Computed values

Formula	Symmetry	Case	Method	Net spin moment of the cell [μB]	Largest spin moment on one atom [μB]
MgHfO<sub>3</sub>	R-3, rhombohedral	neutral v<sub>Mg</sub> defect, 70-atom supercell	PBEsol	2	0.216